Computed values

According to r²SCAN+rVV10, rhombohedral Nb2NaRbSe4 (R3m) has a volume per atom of 21.9 Å3/atom.

According to DFT-r2SCAN, monoclinic CuB3SeS3 (001) (C2/m) (remark: may be polar) has a surface energy σ of 0.48 J m-2.

According to DFT-HSE06, K3InSb2 (Ibam) (temperature: 300) has a κL along c at 300 K (HSE06, phonon BTE) of 0.54 W/m-K.

At the r²SCAN+rVV10 level, the (11-20) surface of RbPbAt3 (R3c) (remark: perhaps lowered by a distortion) shows a surface energy σ of 0.19 J m-2.

At the DFT-r2SCAN level, monoclinic ordered LuI2.5Cl0.5 (C2) shows a volume per atom of 54.1 Å3/atom.

According to r²SCAN+rVV10, rhombohedral SnPt4S6 (R-3m) has a bulk elastic modulus of 50 GPa.

At the DFT-r2SCAN level, MgPb2Bi2 (P-3m1) shows a ρ of 8.59 g/cc, a decomposition energy (negative if stable) of 84 meV/atom, a cohesive energy of the solid of 2.41 eV per atom and a density of states at the Fermi level of 0.30 per eV per atom.

At the DFT-r2SCAN level, rhombohedral Ga9Cu37Si6 (R3m) shows an elastic shear modulus of 66 GPa and a tensile modulus of 172 GPa.

According to DFT-r2SCAN, orthorhombic Sn2In3Au3Pt2Zr5 (010) (Imm2) has a surface energy σ of 1.81 J m-2.

According to PBEsol, with HSE06's band energies, wurtzite SiC (carriers: both) has a μe (best axis, full e–ph matrix elements) of 2300 cm² V⁻¹ s⁻¹, an ab-plane electron mobility μe for tetragonal, trigonal or hexagonal symmetry of 1400 cm² V⁻¹ s⁻¹, a μe ∥ c in a uniaxial crystal of 2300 cm² V⁻¹ s⁻¹, an electron weighted mobility μw (mobility × DOS mass^(3/2)) of 710 cm² V⁻¹ s⁻¹, an electron momentum relaxation time of 340 fs and a magnitude of the thermoelectric power α for electron doping of 10¹⁸ cm⁻³ within that model of 370 μV K⁻¹.

At the DFT-r2SCAN level, orthorhombic TaAlO4 (Cmmm) shows a net magnetic moment μ of 0.00 μB per atom.

According to isotropic Eliashberg theory in r²SCAN, rhombohedral In3O2 (R-3m) (spin-orbit: if heavy) has a superconducting Tc within the isotropic approximation to Eliashberg theory of 1.5 K.